First-principles data

DD-PBE0 run on O at an interstitial site in amorphous In-Ga-Zn oxide (In:Ga:Zn = 1:4:1 at. ratio), where, in charge state 0, a peroxide bond joins an O lying 1.94 Å from Ga and 2.22 Å from In to an O lying 1.93 and 2.27 Å from two Ga atoms (remark: a learned potential made the glass; not checked against measurements, and a related check on crystals missed; a single hole may be bound too weakly; one site in one model; a lower form of another sort isn't counted) finished: (0/-) defect level below the bottom of the conduction band = 1.93 eV, (-/2-) defect level below the bottom of the conduction band = 2.45 eV, (0/-) defect level above the top of the valence band = 2.30 eV, (-/2-) defect level above the top of the valence band = 1.78 eV
harmonic transition-state theory on RPBE//rev-vdW-DF2 run on surface step N2H4* + Br* → NH2NH* + HBr* on the Hf/N-terminated (100) face of HfN (remark: freeing the products takes more than this barrier; the path's real top is probably higher; probably too high; only an estimate, as no saddle converged; a reactant or product has no intact minimum) finished: 200 °C forward rate constant per site at unit coverages, log10(k/s⁻¹) = -2.4, 300 °C forward rate constant per site at unit coverages, log10(k/s⁻¹) = 0.6, 400 °C forward rate constant per site at unit coverages, log10(k/s⁻¹) = 2.7
r2SCAN+rVV10 run on Ga2Se2Te quintuple layer of α-In2Se3 type (Se-Ga-Te-Ga-Se from the top), polar starting point (bottom metal in tetrahedra, top metal in octahedra), relaxed (remark: not checked against measurements; rough, as the gap is nearly or fully closed; the polar form is unstable; another form is lower than the polar one) finished: vertical distance between the topmost and bottommost atoms = 6.63 Å, height of the central anion above the average metal height = 0.380 Å, out-of-plane polarization P_2D (positive upward) = -9.63 pC/m, electrostatic potential step ΔV (upper minus lower vacuum) = -1.088 V
optB88-vdW//rev-vdW-DF2 run on CHCCHCHCC* dissociation to CCCHCHCC* + H* at the (100) surface of rhodium (remark: the same calculation in rev-vdW-DF2 missed its lab check) finished: activation barrier relative to the adsorbed reactant = 0.86 eV
RPBE ΔSCF on r2SCAN+rVV10 geometries run on bare cubic TaN(100), distorted, surface Ta atom (bonded to 5 N, and to Cl of the adsorbate; 0.6 Å below the adsorbate-free surface's top heavy atom; one of 5 alike) beside intact adsorbed Si2Cl6, coverage 0.65 per nm² (remark: its lab check passed, but had no case like this; the thin slab distorts; the surface is metastable, as it has a lower form; partly dissociated, with a bond stretched by over 18%; the slab is probably too thin, so it may be 0.4 eV off; its calibration, in a metal, may not carry over) finished: Ta 4f7/2 binding energy (referenced to the Fermi level, calibrated to one measured line) = 23.84 eV
HSE06 hybrid DFT run on zircon-type HfSiO4, Sb_Hf, charge -2, spin 1/2, about D2d symmetry, nucleus: O with 1 Si at 1.61 Å and 1 Hf at 2.03 Å, 2.64 Å from the atom with the most spin, mean of 4 alike (remark: this charge is never the stable one) finished: Np↑ − Np↓ in the atom's PAW sphere = 0.039 electrons
ωB97M-V/SMD//B3LYP-D4 run on aqueous cleavage of the Si-O bond of Si(OH)2-O in the ring Si(OH)2O(SiH2O)4 (a cluster model of SiO2) by HF with HCl, with 3 extra water molecules treated explicitly, 1 mol L⁻¹ preassembled etchant, via an associative pathway (remark: this method missed its lab check) finished: Gibbs free energy barrier at 25 °C (largest rise from the reactants or any preceding minimum) = 55.8 kJ/mol, log10(k_Eyring/s⁻¹) per bond at 25 °C with 1 mol/L pre-associated etchant = 3.0
DFT (PBEsol) run on diamond-cubic Ge (space group Fd-3m), C on Ge's site next to interstitial F, at the measured lattice, charge -1, C2v symmetry, local vibrational mode: the highest of 3 (remark: the cell may be too small) finished: harmonic vibrational frequency (64-site supercell, single k-point) = 547 cm^-1
r2SCAN+rVV10 run on α-cristobalite SiO2(101) with 4.9 single silanols per nm², gain peak (mostly the O-H stretch of weakly hydrogen-bonded OH bonded to Si) in the infrared difference spectrum (after less before, reacting groups only, field normal to the surface, 20 cm-1 line width) of the step O-MoCl4* + H2S → O-MoCl3(SH)* + HCl (earlier: MoCl5 binds at O-H and loses Cl as HCl), 1.6 nm² cell (remark: such values missed their lab check in r2SCAN+rVV10; the product may have lower forms) finished: vibrational frequency in the harmonic approximation = 3681 cm^-1
r2SCAN+rVV10 on rev-vdW-DF2 geometries run on bare NiAl(110), ordered monolayer of the phosphonic acid C6H7O3P (R-PO(OH)2 → RPO3* + H2, R = phenyl) (remark: this kind of calculation missed its lab check; at one density or more, the molecules pull a cation off the surface, and may etch it) finished: most favorable packing density by energy per molecule (3.46 or 4.33) = 3.46 molecules/nm²
RPBE on rescaled r2SCAN geometries run on Ir1 Si1 (space group Pnma, no. 62), bound He–vacancy pair, with the vacancy on the Si site, (remark: not checked against measurements) finished: base-10 logarithm of the number of vacancies per host atom needed to bind half of the helium atoms at 100 °C = -25.7, base-10 logarithm of the number of vacancies per host atom needed to bind half of the helium atoms at 400 °C = -14.7, base-10 logarithm of the number of vacancies per host atom needed to bind half of the helium atoms at 800 °C = -9.7
HSE06 hybrid DFT run on wurtzite AlN (space group P63mc, no. 186), Ir_Al, charge -1, spin 3/2, about C3v symmetry, nucleus: Al with 4 N at 1.89 Å, 5.12 Å from the atom with the most spin (remark: the isotropic part lacks core polarization) finished: smallest-magnitude principal value of the ²⁷Al hyperfine tensor = 2.64 MHz, intermediate-magnitude principal value of the ²⁷Al hyperfine tensor = 2.64 MHz, ²⁷Al principal hyperfine constant Aii (largest in magnitude) = 3.73 MHz
r2SCAN meta-GGA run on Al1 As1 (space group F-43m, no. 216), interstitial Cu at the core of the 30° Shockley partial dislocation with Al core atoms, Burgers vector 1/6⟨112⟩, line along ⟨110⟩, glide plane (111), core structure: glide set, with its core atoms paired along the line, one defect per 16.1 Å of line (remark: this method missed its lab check in Si; includes the potential of a charged line, which depends on the cell) finished: binding energy to the dislocation in charge state +1 (positive = attractive) = 0.50 eV
r2SCAN meta-GGA run on InAlP2 (P-4m2) with Ge on 3.12% of the In sites (3.4×10²⁰ cm⁻³), ordered alloy, periodic array of neutral dopants, at the undoped r2SCAN lattice, no spin-orbit coupling (remark: not checked against measurements) finished: calculated shift in bandgap energy from the undoped to the doped crystal (host-like band edges) = -0.019 eV
LAK on r2SCAN geometries run on amorphous phase of In-Ga-Zn-O with 2:1:3 cation stoichiometry, O atom (bonded to 4 Zn; 3.06 Å from the defect) at an O vacancy holding two H (charge +2; as one H on metal and a hydroxyl; the missing O was bonded to 1 Ga and 3 Zn; nearest metals Zn at 1.9 Å, Zn at 2.0 Å, Zn at 2.3 Å, Ga at 3.1 Å and Zn at 3.4 Å) (remark: such values missed their lab check; a learned potential made the glass) finished: ¹⁷O quadrupolar coupling constant C_Q = -2.40 MHz
PBE0-D3(BJ)//ωB97X-D3(BJ) run on Ti(OH)3Cl + H2O → Ti(OH)4 + HCl (gas-phase protonolysis) (remark: the same calculation in ωB97M-V missed its lab check on activation energies; the saddle lies below the separated products) finished: 298 K activation enthalpy for the singlet channel measured from the separated-reactant asymptote = 13.5 kJ/mol
r2SCAN molecular dynamics run on freestanding 1L h-BN, one impact of a neutral 25 eV Cl atom, perpendicular impact aimed 0.71 Å off a top B and 0.73 Å off a top N, slab held at 0 K, depths counted downward from the highest host atom, negative above it (remark: one trajectory, not a mean) finished: projectile's kinetic energy 0.8 fs into the simulation = 25.27 eV, projectile's kinetic energy 6.1 fs into the simulation = 25.37 eV, projectile's kinetic energy 11.5 fs into the simulation = 24.94 eV, projectile's kinetic energy 16.9 fs into the simulation = 20.46 eV, projectile's kinetic energy 22 fs into the simulation = 8.75 eV, projectile's kinetic energy 25.2 fs into the simulation = 3.60 eV
r2SCAN meta-GGA run on amorphous In-Ga-Zn oxide (In:Ga:Zn = 4:2:3), O atom (bonded to 2 In and 2 Ga; to 1 In and 2 Ga without the defect; 3.84 Å from the defect) at an O vacancy (charge 0; the missing O was bonded to 2 In and 1 Zn; nearest metals In at 1.8 Å, Zn at 2.0 Å, In at 2.1 Å, In at 3.5 Å and Ga at 3.5 Å) (remark: such values missed their lab check; a learned potential made the glass) finished: ¹⁷O quadrupolar coupling constant C_Q = 3.12 MHz, EFG asymmetry parameter η = 0.84
HSE06 hybrid DFT run on zinc-blende InP, In_P, lowest-energy configuration for each charge state (remark: the spin is unsure) finished: V_rel (q = 0) = 19.3 Å³, biaxial strain coefficient of the defect formation energy ((001) plane, tensile positive), lowest value over all orientations, charge state 0 = -102 meV/%, maximum dE_f/dε over defect orientations for biaxial tensile strain in the (001) plane, charge state 0 = -65 meV/%, minimum ∂E_form/∂ε over orientations, uniaxial tension along [110] with lateral relaxation, charge state 0 = -79 meV/%, highest slope of formation energy vs. tensile strain among defect orientations, uniaxial stress along [110], charge 0 = -21 meV/%
r2SCAN meta-GGA run on C1 Ta2 (space group P-3m1, no. 164), Ti_Ta finished: Ti site moment, m(Ti) = 0 μB, relaxation volume = -1.4 Å³, closest Ti-C contact = 2.17 Å
HSE06 hybrid DFT run on MgO (space group Fm-3m), Pt on Mg's site, charge 0, spin 1, about Oh symmetry, nucleus: Pt with 6 O at 2.23 Å, part of the defect and with the most spin (remark: transition-metal guests' couplings missed their lab check; much of the isotropic part may be the PAW potential's error; the orbital term is left out, and may be large) finished: platinum-195 hyperfine interaction principal value of least magnitude = -1498 MHz, ¹⁹⁵Pt principal hyperfine coupling constant (second largest in magnitude) = -1498 MHz, platinum-195 hyperfine interaction principal value of largest magnitude = -1498 MHz, ¹⁹⁵Pt isotropic hyperfine constant from core spin polarization = -1417 MHz
r2SCAN ΔSCF run on amorphous In-Ga oxide (In:Ga = 3:1), Ga atom (neighbours O at 1.83, 1.87 and 1.96 Å; H at 1.53 Å; nearest metal In at 3.04 Å; 1.53 Å from the defect) at an O vacancy holding two H (charge 0; as two H on metals; the missing O was bonded to 2 In and 2 Ga; nearest metals Ga at 1.8 Å, In at 2.3 Å, Ga at 2.5 Å, In at 2.6 Å and Ga at 3.5 Å) (remark: not checked against measurements; a learned potential made the glass) finished: Ga 2p XPS binding energy shift vs. the mean over Ga atoms in the defect-free film = -0.34 eV
r2SCAN meta-GGA run on SiO2 on Si0.5Ge0.5(001) strained to Si, Si dangling bond (backed by two Si and one Ge, a centre of the Pb family) with P in place of the Si near the interface, 0.9 Å into the Si0.5Ge0.5 from interface 1 (remark: one site in one model; shallow levels aren't counted) finished: stable charge state across the Si0.5Ge0.5 band gap = 0.00 e
harmonic transition-state theory on rev-vdW-DF2 run on reaction ScCp2Cl* → Sc(cyclo[CCHCHCHCH])CpCl* + H* on Al/Sc-terminated Al3Sc(111) (remark: this method missed its lab check on barriers; an adsorbate's ring lies on the surface, and has nearly left its metal) finished: log₁₀(k_−1/s⁻¹), reverse step, per site with θ = 1 for each reacting adsorbate, T = 300 °C = -0.1